formula	case	functional	remark	result
gaseous nBu	name: butyl radical	ωB97X-D3(BJ)	-	ZPVE 3.196 eV
gaseous Zr(SH)⁻	singlet, rearranged, anion of: (sulfanyl)zirconium	ωB97X-D3(BJ)	-	ZPVE 0.146 eV
gaseous AlCl(NEtMe)	name: chloro(ethylmethylamido)aluminium	ωB97X-D3(BJ)	-	ZPVE 3.074 eV
gaseous Y(SiH3)3	name: tris(silyl)yttrium	ωB97X-D3(BJ)	-	ZPVE 1.889 eV
gaseous HfH4⁺	doublet, rearranged, cation of: hafnium tetrahydride	ωB97X-D3(BJ)	-	ZPVE 0.699 eV; lowest normal-mode frequency (harmonic) 261 cm^-1; harmonic wavenumber of the highest-frequency mode 4022 cm^-1
gaseous GeF4(PH3)	name: tetrafluoro(phosphine)germanium	ωB97X-D3(BJ)	-	ZPVE 1.007 eV
gaseous ZnF(OH)⁻	doublet, anion of: fluoro(hydroxo)zinc	ωB97X-D3(BJ)	-	ZPVE 0.369 eV
gaseous MnBr(CO)⁺	sextet, cation of: bromo(carbonyl)manganese	ωB97X-D3(BJ)	-	ZPVE 0.221 eV; lowest normal-mode frequency (harmonic) 35 cm^-1; harmonic wavenumber of the highest-frequency mode 2366 cm^-1
gaseous B(CF3)Cl2	name: dichloro(trifluoromethyl)borane	ωB97X-D3(BJ)	-	ZPVE 0.577 eV; lowest normal-mode frequency (harmonic) 20 cm^-1; harmonic wavenumber of the highest-frequency mode 1347 cm^-1
gaseous Al(NCO)	name: (isocyanato)aluminium	ωB97X-D3(BJ)	-	ZPVE 0.359 eV; lowest normal-mode frequency (harmonic) 56 cm^-1; harmonic wavenumber of the highest-frequency mode 2346 cm^-1
gaseous InCl3(AsH3)⁺	doublet, in loosely held pieces, cation of: (arsine)trichloroindium	ωB97X-D3(BJ)	DFT may falsely share the charge between the ion's pieces	ZPVE 0.759 eV; lowest normal-mode frequency (harmonic) 35 cm^-1; harmonic wavenumber of the highest-frequency mode 2404 cm^-1
gaseous RhOCl	name: chlorooxorhodium	ωB97X-D3(BJ)	-	ZPVE 0.095 eV